Simulation summary

compound & case & method & remark & quadrupole coupling C_Q of ¹⁷O [MHz] \\
\hline
amorphous InGaZnO4 of low density (5.24 g/cm³) & O atom (bonded to 1 Ga and 2 Zn; 3.47 Å from the defect) at an O vacancy (charge 0; the missing O was bonded to 1 In, 2 Ga and 1 Zn; nearest metals Zn at 1.7 Å, Ga at 1.8 Å, Ga at 1.9 Å, In at 2.5 Å and Zn at 3.7 Å) & LAK on r2SCAN geometries & such values missed their lab check; a learned potential made the glass & 3.63 \\